Calculated properties

* InAl₂GaSb₄ (I4̄): PET-OMAD-S+D3(BJ) (machine-learned potential) volume 29.2 Å³/atom
* HfNi5 (F-43m): HSE06 (remark: without LO-TO splitting) top optical phonon 402 cm-1
* ordered In₁.₅Al₀.₅S₃ (R3): MACE-MPA-0 (machine-learned potential) (remark: without LO-TO splitting) top optical phonon 322 cm-1
* TiRuCoGa (F-43m), at 8 GPa: r2SCAN (remark: without LO-TO splitting) top optical phonon 282 cm-1